Simulation summary

With SOGGA, we obtain for BeCd3ZnTe5 (R3m) a direction-averaged hole mass m_h (harmonic mean) of 0.213 m_0.

Calculations on triclinic AgBrCl3Ga (No. 1) (under uniaxial strain of -2% in the [100] direction) with DFT-HSE06 yield a computed E_gap of 4.6 eV.

Calculations on trigonal S3Se3Sn2Zr (No. 156) (under uniaxial strain of +0.75% in the [11-20] direction) with rVV10 yield an atomic volume of 25 Å³ per atom.

Calculations on Li2TlAsSe4 (I-42m) with DFT-HSE06 yield a ΔH_f of -0.7 eV atom⁻¹.

Calculations on tetragonal Bi2CdCs2Sr (No. 115) with HSE12 yield a frequency of the lowest Γ-point optical mode (negative values denote imaginary frequencies) of 38.73 1/cm.

Calculations on rhombohedral Cd3S4Sb2Te2 (No. 166) with r2SCAN+rVV10 yield a ΔH_f of -0.5 eV atom⁻¹.

With DFT (LDA), we obtain for monoclinic ordered Si0.5Ge0.125Sn0.375 (No. 3) (under uniaxial strain of +2.4% in the [001] direction) a density of electronic states g(E) within roughly 0.2 eV on either side of the Fermi level of 0.041 states/eV per atom.

With DFT-HSE06, we obtain for Fe2RuZn3 (P4/mmm) (remark: doubtful: the cell isn't fully relaxed) a ΔH_f of 0.0 eV atom⁻¹.

With DFT-PBEsol, we obtain for tetragonal Al8Cu3Ir (No. 89) a bulk modulus B_0 of 119 GPa.

With MACE-MPA-0 (machine-learned potential), we obtain for tetragonal PdZr8 (No. 139) (remark: without LO-TO splitting) a top zone-centre optical mode of 153 1/cm.

With DFT-PBEsol, we obtain for orthorhombic CdS3Sn (No. 62) a Hill shear modulus of 20.83 GPa, an isotropic Young's modulus in the Voigt–Reuss–Hill (VRH) scheme of 56.89 GPa, a Poisson's ratio (Hill) of 0.366, a longitudinal sound velocity v_l (polycrystalline) of 4.393 km s⁻¹, a polycrystalline transverse sound velocity of 2.022 km s⁻¹ and an elastic Debye temperature θ_D of 244.6 K.

With PET-OMat-S (machine-learned potential), we obtain for Al4GaP4As (Imm2) (remark: without LO-TO splitting) a top zone-centre optical mode of 455 1/cm.

With DFT-r2SCAN, we obtain for cubic MgNY3 (No. 221) ((001) in-plane biaxial strain of -1.5%) (remark: doubtful: the average over energy may be far from the value at the Fermi level itself, and can even change the other way) a density of electronic states g(E) within roughly 0.2 eV on either side of the Fermi level of 0.951 states/eV per atom.

With DFT-PBEsol, we obtain for orthorhombic CaO6Pb2Pt (No. 65) (under uniaxial strain of +4.5% in the [100] direction) a computed E_gap of 0.0 eV.

With SevenNet-0 (machine-learned potential), we obtain for monoclinic AlAuSSe (No. 3) a ΔH_f of -0.6 eV atom⁻¹.

With DFT-PBEsol, we obtain for cubic ordered YSb0.25As0.75 (No. 221) a bulk modulus B_0 of 78 GPa.